Simulation summary

reduced-density amorphous InGaZnO$_{4}$ (ρ = 4.75 g cm⁻³), O atom (bonded to 3 In and 1 Ga; 2.45 Å from the defect) at interstitial H (charge -1; as a hydroxyl; nearest metals Zn at 2.4 Å, In at 2.5 Å, Zn at 2.5 Å, Zn at 2.9 Å and Ga at 3.1 Å) by r2SCAN (remark: such values missed their lab check; a learned potential made the glass; metals trap two of the electrons, and in HSE06 such forms are almost never as stable as charge +1) → NQCC C_Q for ¹⁷O 2.10 MHz, quadrupolar asymmetry 0.45